Q: What does LAK on r2SCAN geometries give for an O atom (bonded to 1 In and 2 Zn; 3.50 Å from the defect) at an O vacancy (charge +2; the missing O was bonded to 2 In and 1 Zn; nearest metals Zn at 2.0 Å, In at 2.1 Å, In at 2.3 Å, Zn at 2.7 Å and Zn at 3.1 Å) in amorphous form of InGaZnO$_{4}$ (remark: such values missed their lab check; a learned potential made the glass)?
A: The quadrupole coupling C_Q of ¹⁷O is 3.94 MHz.